PBE0-D3(BJ)//ωB97X-D3(BJ) gives dissociative electron capture by gaseous CHFI2 to give CHFI⁻ and atomic iodine (remark: not checked against measurements) a minimum energy thermochemically required for the reaction at 0 K of 0.65 eV. B2GP-PLYP-D3(BJ)//ωB97X-D3(BJ) predicts that dissociative electron capture by gaseous TaI4 to give TaI3⁻ and atomic iodine (remark: not checked against measurements) has a minimum energy thermochemically required for the reaction at 0 K of 1.60 eV. PBE0-D3(BJ)//ωB97X-D3(BJ) predicts that the gas-phase ion-pair formation e⁻ + 1-C4H8 → allyl⁺ + CH3⁻ + e⁻ (parent molecule: 1-butene, allyl: allyl radical) (remark: not checked against measurements) has a minimum energy thermochemically required for the reaction at 0 K of 11.30 eV. r2SCAN-D4//ωB97X-D3(BJ) predicts that the gas-phase dissociative ionization e⁻ + CH2SiMe3 → CH3Si(CH2)CH3 + CH3⁺ + 2 e⁻ (parent molecule: trimethylsilylmethyl radical) (remark: not checked against measurements) has a minimum energy thermochemically required for the reaction at 0 K of 12.44 eV. CCSD(T)//ωB97X-D3(BJ) predicts that the gas-phase dissociative ionization e⁻ + AlMe2(OEt) → AlMe(OEt)⁺ + CH3 + 2 e⁻ (remark: not checked against measurements) has a minimum energy thermochemically required for the reaction at 0 K of 9.84 eV. B2GP-PLYP-D3(BJ)//ωB97X-D3(BJ) gives the gas-phase DEA channel Ge(NH2)2 + e⁻ → Ge(NH2) + NH2⁻ (remark: not checked against measurements) a minimum energy thermochemically required for the reaction at 0 K of 2.94 eV. ωB97M-V//ωB97X-D3(BJ) predicts that the ScH(NH2) + H⁻ channel of DEA to gaseous ScH2(NH2) (remark: not checked against measurements) has a minimum energy thermochemically required for the reaction at 0 K of 2.40 eV. ωB97M-V//ωB97X-D3(BJ) gives Cl⁻ formation from gaseous ReCl3 by electron-induced ion-pair dissociation, leaving ReCl2⁺ (remark: not checked against measurements) a minimum energy thermochemically required for the reaction at 0 K of 8.62 eV.